{"compound": "dissociation of adsorbed Al(CH3)3 into adsorbed Al(CH3)2 and CH3 on the Al/Co-terminated CoAl(110) surface bearing 6.6 Cl atoms per nm²", "system": "supercell area of 0.91 nm²", "method": "rev-vdW-DF2", "remark": "this method missed its lab check on clean surfaces' barriers; the saddle has no imaginary mode on a rigid slab; the layer rearranges into a higher form than its reference, and a lower one may exist; it binds differently on the clean surface; DFT didn't follow the whole path; the clean surface's value is doubtful", "change in apparent activation energy relative to the clean surface, both measured from the gas phase [eV]": 1.06}
{"compound": "reaction Al(CH3)3* → Al(CH3)2* + CH3* on Al-terminated RuAl(100) precovered with 2.5 (EtCp) per nm²", "system": "supercell area of 1.61 nm²", "method": "rev-vdW-DF2", "remark": "this method missed its lab check on clean surfaces' barriers; the barrier may be far too high, as the path may not begin at the reactant's lowest pose; the saddle has no imaginary mode on a rigid slab; the layer rearranges into a higher form than its reference, and a lower one may exist; the search may have missed a lower arrangement of the layer; it binds differently on the clean surface; the clean surface's cell may differ in width", "change in apparent activation energy relative to the clean surface, both measured from the gas phase [eV]": 0.67}
{"compound": "splitting of adsorbed H2 into 2 adsorbed hydrogen atoms on the iridium (111) surface carrying 2.9 PF3 species per square nanometer", "system": "supercell area of 1.03 nm²", "method": "rev-vdW-DF2", "remark": "this method missed its lab check on clean surfaces' barriers; a stray imaginary mode, so a lower structure may lie near; the saddle is mainly another motion than the bond's breaking; the clean surface's value is doubtful", "change in apparent activation energy relative to the clean surface, both measured from the gas phase [eV]": 0.01}
{"compound": "reaction TiCpCl3* → TiCl3* + (Cp)* on Al-terminated Al3Ti(110) precovered with 2.9 CH3CH(CH2)CH3 per nm²", "system": "supercell area of 1.4 nm²", "method": "optB88-vdW//rev-vdW-DF2", "remark": "the same calculation in rev-vdW-DF2 missed its lab check on clean surfaces' barriers; the barrier may be too high, as the path starts above the reactants' lowest state; the layer rearranges into a higher form than its reference, and a lower one may exist; the search may have missed a lower arrangement of the layer; the clean surface's value is doubtful", "change in apparent activation energy relative to the clean surface, both measured from the gas phase [eV]": 1.05}
{"compound": "TaF5* → TaF4* + F* on Cl-precovered, Si-terminated TaSi2(10-12) (7.9 Cl/nm²)", "system": "supercell area of 1.53 nm²", "method": "RPBE//rev-vdW-DF2", "remark": "the surface itself rearranges; counts from the reactant's rearranged layer; the top may be too high, as its layer is in a higher form than the reactant's; may include a further rebuilding of the surface; it binds differently on the clean surface", "change in apparent activation energy relative to the clean surface, both measured from the gas phase [eV]": 2.15}
{"compound": "reaction Si3H8* → SiH3SiH2* + SiH3* on Si-terminated tetragonal MoSi2(112) precovered with 2.4 (CH3)3CN per nm²", "system": "supercell area of 1.65 nm²", "method": "RPBE//rev-vdW-DF2", "remark": "the barrier may be too high, as the path starts above the reactants' lowest state; the layer rearranges into a higher form than its reference, and a lower one may exist; only an estimate, as no saddle converged; the clean surface's cell may differ in width", "change in apparent activation energy relative to the clean surface, both measured from the gas phase [eV]": 1.47}
{"compound": "elementary step *CH3CH(CH3)OH → *CH3CH(CH3)O + *H on Ru(0001) in the presence of 1.9 adsorbed MeCp per nm²", "system": "supercell area of 1.59 nm²", "method": "RPBE//rev-vdW-DF2", "remark": "the clean surface's cell may differ in width", "change in apparent activation energy relative to the clean surface, both measured from the gas phase [eV]": 0.09}
{"compound": "SiH2Cl2* dissociation to SiHCl2* + H* on the (10-12) face of Si-terminated NbSi2 carrying 3.9 N(CH3)2 per nm²", "system": "supercell area of 1.53 nm²", "method": "RPBE//rev-vdW-DF2", "remark": "the surface itself rearranges; the layer rearranges into a higher form than its reference, and a lower one may exist; getting through the layer probably has a higher barrier; it binds differently on the clean surface", "change in apparent activation energy relative to the clean surface, both measured from the gas phase [eV]": 1.22}
{"compound": "surface reaction SiCl4* → SiCl3* + Cl* on CsCl-type RuSi (110), Ru/Si-terminated, carrying 12.3 O per nm² beforehand", "system": "supercell area of 0.97 nm²", "method": "rev-vdW-DF2", "remark": "this method missed its lab check on clean surfaces' barriers; the layer has a lower arrangement that the search missed; the surface itself rearranges; counts from the reactant's rearranged layer; the search may have missed a lower arrangement of the layer; may include a further rebuilding of the surface; only an estimate, as no saddle converged; DFT didn't follow the whole path; the clean surface's value is doubtful", "change in apparent activation energy relative to the clean surface, both measured from the gas phase [eV]": 1.46}
{"compound": "reaction CH3CH2OH* → CH2CH2OH* + H* on Rh(111) precovered with 1.3 hfac per nm²", "system": "1.57 nm² cell, hfac: hexafluoroacetylacetonate", "method": "rev-vdW-DF2", "remark": "this method missed its lab check on clean surfaces' barriers; the clean surface's cell may differ in width", "change in apparent activation energy relative to the clean surface, both measured from the gas phase [eV]": -0.43}
{"compound": "surface reaction Al(CH3)3(ads) → Al(CH3)2(ads) + CH3(ads) on Al/Rh-terminated RhAl(110) with preadsorbed Rh at a coverage of 15.8 nm⁻²", "system": "supercell area of 1.01 nm²", "method": "r2SCAN+rVV10//rev-vdW-DF2", "remark": "the same calculation in rev-vdW-DF2 missed its lab check on clean surfaces' barriers; only an estimate, as no saddle converged; the clean surface's value is doubtful; further bonds break past the saddle", "change in apparent activation energy relative to the clean surface, both measured from the gas phase [eV]": -0.99}
{"compound": "decomposition of WF6* to WF5* + F* over silicon-terminated tetragonal WSi2(112) with preadsorbed chlorine (6.4 atoms/nm²)", "system": "supercell area of 1.24 nm²", "method": "r2SCAN+rVV10//rev-vdW-DF2", "remark": "the same calculation in rev-vdW-DF2 missed its lab check on clean surfaces' barriers; the layer has a lower arrangement that the search missed; the surface itself rearranges; may include a further rebuilding of the surface; it binds differently on the clean surface; the clean surface's value is doubtful", "change in apparent activation energy relative to the clean surface, both measured from the gas phase [eV]": 1.49}
{"compound": "the reaction SiH3CH3* → CH3* + SiH3* on Ni/Si-terminated NiSi(111) precovered with 5.2 CH3 per nm²", "system": "1.16 nm² cell", "method": "RPBE//rev-vdW-DF2", "remark": "the barrier may be too high, as the path starts above the reactants' lowest state; the layer rearranges into a higher form than its reference, and a lower one may exist; the clean surface was searched harder than the layer; it binds differently on the clean surface", "change in apparent activation energy relative to the clean surface, both measured from the gas phase [eV]": 0.94}
{"compound": "the reaction CoH(PF3)4* → CoH(PF3)3* + PF3* on Co/Si-terminated CoSi(100) precovered with 2.6 PF3 per nm²", "system": "1.56 nm² cell", "method": "r2SCAN+rVV10//rev-vdW-DF2", "remark": "the same calculation in rev-vdW-DF2 missed its lab check on clean surfaces' barriers; the energy of spin polarization is rev-vdW-DF2's; an earlier saddle may be higher; the slab's lower magnetic state isn't used; the clean surface's value is doubtful", "change in apparent activation energy relative to the clean surface, both measured from the gas phase [eV]": -0.56}
{"compound": "hydrogen transfer to the surface (CH3CH(CH2)CH3* → CH3C(CH2)CH3* + H*) on Al-terminated Al3Ta(110) with an initial Al adatom density of 17.2 nm⁻²", "system": "supercell area of 1.4 nm²", "method": "optB88-vdW//rev-vdW-DF2", "remark": "the same calculation in rev-vdW-DF2 missed its lab check on clean surfaces' barriers; it binds differently on the clean surface", "change in apparent activation energy relative to the clean surface, both measured from the gas phase [eV]": 0.38}
{"compound": "the reaction H2* → 2 H* on Mo(110) precovered with 2.3 acac per nm²", "system": "1.75 nm² cell, acac: acetylacetonate", "method": "optB88-vdW//rev-vdW-DF2", "remark": "the same calculation in rev-vdW-DF2 missed its lab check on clean surfaces' barriers; the layer has a lower arrangement that the search missed; the clean surface's cell may differ in width; the top lies below the separated reactants or products", "change in apparent activation energy relative to the clean surface, both measured from the gas phase [eV]": 0.01}